DFT results

- (10-10) omega-titanium surface, 14.5 Å thick film: WC calculated E_gap 0.0 eV [measured: bulk Ti (hexagonal): band gap = 0 eV (a metal, no gap)]
- ZrTiN2 [R-3m], (11-20) surface, 9.4 Å film: PBEsol calculated E_gap 0.0 eV
- CuSiO3 [Pmma], sheet, 1 layer: LDA (remark: not the ground state) magnetization M 0.2 μ_B/atom
- rutile GeO2 [P42/mnm], (110) surface, 9.4 Å film: HSE06@PBE calculated E_gap 3.1 eV [measured: bulk GeO2 (rutile, P42/mnm): band gap = 4.68 eV]
- La1 Y1 [P3m1, trigonal]: vdW-DF2 density of states within about 0.2 eV of the Fermi energy 1.539 states/eV per atom, average vF 2.306 10⁵ m/s
- (001) yttrium tantalate surface [P2_1, monoclinic], 10.6 Å thick film: PBEsol electron affinity 1.0 eV
- S5 Se1 W3 [Cm, monoclinic], nanosheet, thickness 1 layer: HSE06@PBE calculated lowest direct band-gap energy E_dir 2.372 eV
- Mo1 Zn7 [Fm-3m, cubic], Al dopant on a Zn site (next to 12 Zn), site fraction 1/28: PBEsol lattice parameter along the a axis 7.685 angstrom, ⟨dNN⟩ (dopant site, 12-fold coordination) 2.740 angstrom, per-atom volume change ΔV/V0 0.440 %
- As1 I1 Ir1 [P3m1, trigonal]: PBE density of states within about 0.2 eV of the Fermi energy 0.451 states/eV per atom, average vF 5.610 10⁵ m/s
- β-GaS [P63/mmc], sheet, 1 layer: PBE0@PBE calculated lowest direct band-gap energy E_dir 4.400 eV [measured: bulk GaS (hexagonal, P63/mmc): smallest direct gap = 3.05 eV]
- cubic scandium mononitride, neutral vacant N site, 32-atom supercell: PBEsol average outward relaxation of the first-neighbor shell around the defect 0.073 angstrom, greatest distance moved by any host atom 0.073 angstrom
- Bi2 Cl2 I1 P1 [Pmn2_1, orthorhombic]: LDA bulk elastic modulus 24 GPa
- nadorite (PbSbO2Cl), (100) slab, 8.5 Å thick film: HSE06 calculated E_gap 2.1 eV
- ZnSnBi2 [R3m]: PBEsol density of states within about 0.2 eV of the Fermi energy 0.160 states/eV per atom, average vF 6.172 10⁵ m/s
- alpha-zirconium [P6_3/mmc, hexagonal], neutral single vacancy, 36-atom host supercell, chemical potentials taken from the elemental phases: PBEsol defect formation energy 2.1 eV [measured: Zr (β (bcc), Im-3m): vacancy formation energy = 1.75 eV]
- Sc5N4P [R-3m], neutral Sc vacancy (site 2 of 3), 30-atom cell, from the pure elements: PBE defect formation energy 5.9 eV
- lithium orthothioborate [Pnma, orthorhombic], neutral vacant S site (site 1 of 2), 28-atom host supercell, chemical potentials taken from the elemental phases: PBEsol+D3(BJ) (remark: doubtful: it includes the strain energy of another functional's geometry) defect formation energy 4.3 eV
- Ca1 O6 Sr1 Ti2, (100)-oriented film, thickness ≈ 8 Å: PBE0+D3(BJ) calculated lowest direct band-gap energy E_dir 4.685 eV
- Al3PAsSb [Cm], neutral Sb vacancy, 36-atom cell: SCAN net spin magnetic moment per cell 1 μ_B, largest local magnetic moment (spin contribution) 0.118 μ_B
- As4 In5 P1 [R3m, rhombohedral]: PBEsol atomic volume 28 A^3/atom
- Bi1 P6 [P-1, triclinic]: PBE+D3(BJ) density of states within about 0.4 eV of the Fermi energy 0.400 states/eV per atom
- (110) selenium surface [Pbam, orthorhombic], 18.1 Å thick film: PBEsol (remark: doubtful: differences from other cells or methods may come from unequal k-meshes, smearings or other settings) surface energy γ 0.1 J/m² [measured: Se (P3121): mean surface energy = 0.291 J/m² (sessile drop)]
- (010) Al1 Ga2 Li3 S3 Se3 surface [Cm, monoclinic], 5.5 Å thick film: HSE06@PBE calculated lowest direct band-gap energy E_dir 2.603 eV
- Nb1 Si8 Ta1 Ti6 [Cmmm, orthorhombic]: PBE E_form -0.5 eV per atom